Computed values

[rev-vdW-DF2] the reaction Si2H6* → 2 SiH3* on Ni/Si-terminated NiSi(111) precovered with 1.9 (Cp) per nm², 1.54 nm² cell (remark: this method missed its lab check on clean surfaces' barriers; only an estimate, as no saddle converged; it binds differently on the clean surface; the clean surface's cell may differ in width): TS energy shift, covered minus clean surface, gas-referenced = -0.02 eV
[r2SCAN] hexagonal tantalum nitride (TaN) (space group P6̄2m), helium interstitial defect (Heᵢ), other low-energy He position, 1 Ta + 3 N coordination, distance to nearest ideal Ta site 1.57 Å (remark: not checked against measurements): ΔE without ZPE vs. the lowest-energy r2SCAN site (He next to 4 Ta and 6 N) = 0.03 eV
[r2SCAN with half a core hole] amorphous In-Zn-O with In:Zn = 2:1, O atom (neighbours In at 2.17 Å (which has 5 O), In at 2.18 Å (4 O), In at 2.26 Å (6 O), In at 2.30 Å (6 O); 3.77 Å from the defect) at an O vacancy (charge 0; the missing O was bonded to 2 In and 1 Zn; nearest metals In at 1.5 Å, In at 1.9 Å, Zn at 2.1 Å, Zn at 3.6 Å and In at 3.6 Å), broadening of 1 eV, energy axis shifted so the ZnO peak matches experiment (remark: not checked against measurements; a learned potential made the glass; includes a lasting rearrangement of the glass): absolute height of the 1st of 2 peaks in the oxygen K-edge absorption spectrum = 1.11 Mb, O K-edge absorption cross section at the 2nd of 2 peaks = 1.03 Mb
[r2SCAN+rVV10] amorphous HfO2 with 6.7 OH per nm², surface O atom (bonded to H and Hf, and to Hf of the adsorbate; accepting an H bond from O, donating an H bond to O; 2.5 Å below the adsorbate-free surface's top heavy atom; one of 2 alike) beside the adsorbed product of the step O-H* + O-Hf(NMe2)3* → (O)2Hf(NMe2)2* + HNMe2 (earlier: Hf(NMe2)4 binds at O-H and loses NMe2 as HNMe2), coverage 0.84 per nm² (remark: one small patch, and a learned potential made the glass; the product may have lower forms): O–H bond length = 0.97 angstrom, O–Hf bond length = 2.35 angstrom, O(surface)-Hf(adsorbate) bond distance = 2.13 angstrom, r(H···A) as hydrogen-bond acceptor from O–H = 1.64 angstrom, donated H-bond length (H···O) = 2.14 angstrom
[r2SCAN+rVV10] perovskite SrZrO3 with 1 Mg for Zr and 1 W for Zr in 8 formula units, lowest arrangement found, stress-free, space group P-1, pseudocubic axes a ≤ b ≤ c (remark: not checked against measurements): a = 4.064 angstrom, b = 4.068 angstrom, c lattice parameter = 4.074 angstrom, volume per formula unit = 67.35 Å³, mean octahedron–anion–octahedron bond angle = 157.9 deg, maximum angular distortion of the unit cell from 90° = 0.2 deg
[r2SCAN] α-quartz GeO2 (space group P3121), Hf on Ge's site next to P on Ge's site, charge +1, C1 symmetry, local vibrational mode: the 7th highest of 9, mostly of atoms other than the defect's P, in a phonon gap: normalized kinetic energy distribution (KED) weight in the mode for a neighboring O atom 1.53 Å away from the defect's P = 0.30, fractional contribution to the mode's kinetic energy from the larger contributor of 2 oxygen atoms 1.55 Å from the defect's phosphorus = 0.17, kinetic energy distribution (KED) fraction for the more weakly contributing of 2 O atoms located 1.55 Å from the defect P = 0.15, normalized kinetic energy distribution (KED) weight in the mode for a neighboring O atom 1.52 Å away from the defect's P = 0.12, proportion of the vibrational mode's kinetic energy localised on the phosphorus of the defect = 0.08, kinetic energy distribution (KED) fraction for one germanium atom in the vicinity of the defect = 0.02
[PBEsol] cubic Al (space group Fm3̄m), sulfur atoms randomly occupying aluminum lattice sites, N_defects/N_sites = 5.8/100 (remark: many defects may have changed form on relaxing): Fermi-level DOS per atom = 0.40 states/(eV atom)
[LDA on PBEsol geometries] cubic NiAl intermetallic (space group Pm3̄m), niobium atoms randomly occupying aluminum lattice sites, 2.8 per 100 lattice sites, i.e. 6% of the Al sublattice, ferromagnetic initialization: mean absolute local magnetic moment = 0.00 Bohr magnetons, maximum magnitude of the on-site magnetic moment = 0.00 Bohr magnetons
[LAK on r2SCAN geometries] amorphous In-Ga-O with In:Ga = 1:2, O atom (bonded to 1 In and 2 Ga; 2.88 Å from the defect) at interstitial H (charge -1; as H on metal; nearest metals Ga at 1.8 Å, In at 2.1 Å, In at 2.4 Å, In at 3.3 Å and Ga at 3.5 Å) (remark: such values missed their lab check; a learned potential made the glass; usually not the lowest form at this charge; includes a lasting rearrangement of the glass): ¹⁷O quadrupolar coupling constant C_Q = 3.39 MHz
[LAK on r2SCAN geometries] amorphous In-Zn-O with In:Zn = 5:1, O atom (bonded to 3 In and 1 Zn; to 2 In and 1 Zn without the defect; 3.45 Å from the defect) at an O vacancy (charge +2; the missing O was bonded to 4 In; nearest metals In at 2.4 Å, In at 2.4 Å, In at 2.6 Å, In at 2.7 Å and In at 3.6 Å) (remark: such values missed their lab check; a learned potential made the glass): ¹⁷O quadrupolar coupling constant C_Q = 4.77 MHz
[harmonic transition-state theory on r2SCAN+rVV10//rev-vdW-DF2] elementary step Si₂H₆* + I* → SiH₃SiH₂* + HI* on TiSi(210) with Si termination (b < c < a setting) (remark: the same calculation in rev-vdW-DF2 missed its lab check on barriers; only an estimate, as no saddle converged): log10 of the reverse rate constant in s⁻¹ at 300 °C, per site at unit coverages = 8.9
[r2SCAN on HSE06 geometries] monoclinic ZrO2 (space group P21/c), F on O's site next to interstitial F, charge -1, spin 1/2, on the O site with 3 Zr at a mean 2.09 Å, about C1 symmetry, nucleus: O with 4 Zr at 2.13 to 2.30 Å, 2.3 Å from the atom with the most spin (remark: in a test radical the isotropic part was over 25% off the all-electron value): a_iso(¹⁷O) = -4.33 MHz, A_dip(¹⁷O) (A∥ = A_iso + 2A_dip) = -3.14 MHz
[ωB97M-V/SMD//B3LYP-D4] the aqueous cleavage of the Sn-O bond of Sn(OH)3-OSn(OH)3 (a cluster model of SnO2) by H2O2 (keeping its O-O bond), 3 further explicit waters, etchant at 1 mol/L, a path on which the metal first binds the new group (remark: this method missed its lab check; no saddle was found, so a constrained structure stands in for it; includes the metal's uptake of water; the metal may hold too few waters; forms with a further bridge, which can be much lower, were left out): relative electronic energy of TS1 (Sn–O bond forming, separated reactants = 0) = -134.0 kJ mol⁻¹
[r2SCAN+rVV10//rev-vdW-DF2] SiH₃CH₃* dissociation to SiH₂CH₃* + H* on the (111) face of Si-terminated CoSi₂ carrying 3.4 acetylacetonate per nm², 1.49 nm² cell, acac: acetylacetonate (remark: the same calculation in rev-vdW-DF2 missed its lab check on clean surfaces' barriers; the layer has a lower arrangement that the search missed; the clean surface's cell may differ in width): TS energy shift, covered minus clean surface, gas-referenced = 0.44 eV
[DD-RSH-CAM] cubic Al₈As₇Sb (space group F4̄3m), tin substituting for antimony (SnSb), ordered phase of the alloy (remark: a lower state may be missing; a further charge may be stable; this method missed its lab check): max. stable charge state q = 1 e, lowest value of q among the stable charge states = -1 e
[r2SCAN+rVV10] hydroxylated α-Al₂O₃(0001) (15.3 bridging OH/nm²), band of the O-H stretch of hydrogen-bonded OH bonded to two Al and Zn (the lower in wavenumber of 2 such; one mode per cell) at the reacting site after the step O-SiMe3* + ZnEt2 → O-ZnEt* + SiMe3Et (earlier: SiMe3(NMe2) binds at O-H and loses NMe2 as HNMe2), A_cell = 1.4 nm² (remark: such values missed their lab check in r2SCAN+rVV10; the product may have lower forms; rough for a hydrogen-bonded group): anharmonic wavenumber estimated from a Morse potential = 3302 cm^-1
[r2SCAN] amorphous mixed oxide of indium, gallium and zinc in the atomic proportions 4:2:3, Ga atom (bonded to 4 O; 2.50 Å from the defect) at an O vacancy with one H 2.7 Å away (charge -1; as H on metal; the missing O was bonded to 1 In, 1 Ga and 1 Zn; the metals nearest to the vacant site are Zn at 1.8 Å, In at 1.8 Å, In at 2.8 Å, In at 2.9 Å and Ga at 3.1 Å) (remark: not checked against measurements; a learned potential made the glass; metals trap two of the electrons, and in HSE06 such forms are almost never as stable as charge +1; without the cell's charged background, about 0.2 eV higher per unit of positive charge; with the core hole its sign may differ): initial-state Ga 1s core-level shift (CLS) from the mean Ga binding energy in the defect-free film = -0.40 eV, initial-state contribution to the Ga 1s binding energy shift, referenced to the same atom with no defect present = -0.06 eV
[rev-vdW-DF2] N adsorbed on Mo(111), 5.8 N/nm² adlayer (3 per cell), weakest-bound atom in its most stable position, in the presence of the other adatoms: perpendicular height of nitrogen measured from the outermost atoms of the clean surface = 0.38 angstrom, closest nitrogen–molybdenum contact distance = 1.96 angstrom, distance d_N–N to the nearest neighbouring N of the overlayer = 4.45 angstrom, q_Bader(N) = -1.28 e
[DD-RSH-CAM] GaAl3P4 (space group P-43m), Ba on Al's site, an ordered alloy (remark: a lower state may be missing; a further charge may be stable; this method missed its lab check): max. stable charge state q = 2 e, lowest value of q among the stable charge states = -1 e
[RPBE on r2SCAN geometries] additional vanadium atom in the amorphous Ti₃₈B₂₅N₃₇ matrix, initially placed in the largest voids and relaxed, averaged over sites (remark: not checked against measurements; a learned potential made the glass; the glass settled further at some sites): solution energy with bulk vanadium as the reference state = -0.48 eV
[r2SCAN] amorphous In-Ga-Zn oxide (In:Ga:Zn = 5:1:3), O atom (bonded to 1 In, 1 Ga and 1 Zn at 1.85 to 2.07 Å), defect-free, quenched sample 6 (remark: such values missed their lab check; a learned potential made the glass): ¹⁷O quadrupolar coupling constant C_Q = 4.07 MHz, EFG asymmetry parameter η = 0.87
[rev-vdW-DF2] Si(100)-(2×1) with the dangling bond of each dimer atom saturated by H, band of the Si-H stretch of SiH bonded to three Si (the 2nd highest in wavenumber of 3 such; 2 modes per cell) at the reacting site after the step Si-H* + Ir(acac)3 → Si-Ir(acac)2* + Hacac, A_cell = 1.2 nm² (remark: the product may have lower forms): mean harmonic wavenumber weighted by IR intensity = 2138 cm^-1
[r2SCAN+rVV10] missing O atom near the SiO₂-on-4H-SiC interface on the polar faces (model 4), 5.1 Å into the amorphous SiO2 from interface 1, the Si face, (0001), of 4H-SiC against SiO2, total charge 0, reaction: Si-Si + a free H atom → Si• + H-Si, or a bridge of H (remark: one path at one site in one model; may include a change elsewhere in the stack; the start is hardly a minimum; not checked against measurements): E_IS relative to neutral site + free H atom = -0.13 eV
[HSE06 on r2SCAN geometries] amorphous Ga-Zn-O with Ga:Zn = 5:1, Ga atom (neighbours O at 1.83, 1.84, 1.84 and 1.87 Å; nearest metal Ga at 2.86 Å; 2.46 Å from the defect) at an O vacancy (charge +2; the missing O was bonded to 3 Ga; nearest metals Ga at 2.2 Å, Ga at 2.4 Å, Ga at 2.5 Å, Ga at 2.5 Å and Ga at 2.8 Å) (remark: such values missed their lab check; a learned potential made the glass; includes a lasting rearrangement of the glass): C_Q(⁷¹Ga) = 11.0 MHz, EFG asymmetry parameter η = 0.31
[ωB97X-D3(BJ)] transition state of the gas-phase oxygen transfer Ir(Me-amd)(CO)2 + N2O → IrO(Me-amd)(CO)2 + N2, singlet path; Me-amd: N,N'-dimethylacetamidinate (remark: spin-contaminated): magnitude of ν_imag = 636 cm^-1, Σq_Hirshfeld (atoms of reactant 1) = 0.35 e, absolute net spin population of the first-reactant fragment = 0.57
[optB88-vdW//rev-vdW-DF2] the reaction CH3CH2I* → C2H5* + I* on Ru(0001) precovered with 2.9 PF3 per nm², 1.02 nm² cell (remark: not checked against measurements): ΔE_rxn (species adsorbed separately) = -1.42 eV
[r2SCAN] cubic ruthenium silicide (RuSi) (space group Pm3̄m), (123)[111̄] shear loading, all other σ_ij = 0 (remark: past the first instability in r2SCAN): min. Ru-Si distance at max. stress (neighbors defined at zero strain) = 2.44 angstrom, d_max(Ru–Si) at peak stress over pairs that are neighbors at zero strain = 2.97 angstrom, minimum Ru–Ru distance at maximum stress among atoms that are neighbors in the unstrained crystal = 2.83 angstrom, largest separation of initially neighboring ruthenium atoms at the highest stress reached = 3.14 angstrom, minimum Si–Si distance at maximum stress among atoms that are neighbors in the unstrained crystal = 2.83 angstrom, largest separation of initially neighboring silicon atoms at the highest stress reached = 3.14 angstrom
[DD-r2SCAN] wurtzite BeO (space group P6₃mc), fluorine substituting for oxygen (FO), μ_tot(q = +1) = 0 μB, μ_tot(q = 0) = 1 μB (remark: one charge is never the lowest (negative U); such values missed their lab check): vertical photoionization energy for electron emission from charge state 0 = 5.11 eV, vertical emission energy for radiative hole capture at charge state 0 = 6.60 eV
[PBEsol] β-Si₃N₄(0001) (NH₂: 6.0 nm⁻², NH: 6.0 nm⁻²), band of the symmetric N-H stretch of weakly hydrogen-bonded NH2 bonded to Hf and Si (one mode per cell) at the reacting site before the step N-HfCl3* + N2H4 → N-HfCl2(NHNH2)* + HCl (earlier: HfCl4 binds at N-H and loses Cl as HCl), A_cell = 1.5 nm² (remark: such values missed their lab check in r2SCAN+rVV10): band position (harmonic approximation) = 3331 cm^-1
[PW6B95-D3(BJ)//ωB97X-D3(BJ)] gas-phase oxidative addition Rh(hfac)(CO)₂ + H₂O → RhH(hfac)(OH)(CO)₂, hfac = 1,1,1,5,5,5-hexafluoropentane-2,4-dionate, hfac: hexafluoroacetylacetonate (remark: the same calculation in ωB97M-V missed its lab check on activation energies): ΔH‡(298 K) relative to separated reactants on the singlet surface = 185.8 kJ mol⁻¹
[r2SCAN] three-coordinated Si defect (2 × Si, 1 × O neighbors) near the interface of Si(001) with HfO₂, 0.6 Å into the Si from interface 2, the lower (001) face of Si against HfO2, total charge 0, reaction: Si-H → bare Si + H on a nearby anion (remark: one path at one site in one model; an end point may not be fully relaxed; only H's modes are counted, with one too many at the saddle; the same calculation in HSE06 missed its lab check): zero-point energy correction to the forward activation energy, with hydrogen = -0.068 eV, ΔZPE of the forward barrier for D = -0.048 eV, zero-point shift of the backward barrier, protium = -0.138 eV, ΔE_ZPE,rev (D) = -0.097 eV, ZPE(final state) − ZPE(initial state), H isotope = 0.070 eV, ΔE_ZPE (reaction, D) = 0.050 eV
[r2SCAN ΔSCF] amorphous In-Ga-O with In:Ga = 1:5, Ga atom (neighbours O at 1.89, 1.94, 1.97 and 2.04 Å; H at 1.58 Å; nearest metal Ga at 2.96 Å; 1.58 Å from the defect) at interstitial H (charge -1; as H on metal; nearest metals Ga at 1.6 Å, Ga at 1.9 Å, Ga at 2.6 Å, Ga at 2.9 Å and Ga at 3.0 Å) (remark: not checked against measurements; a learned potential made the glass; usually not the lowest form at this charge; without the cell's charged background, about 0.2 eV higher per unit of positive charge): ΔBE(Ga 2p) relative to the Ga mean in the defect-free film = 0.02 eV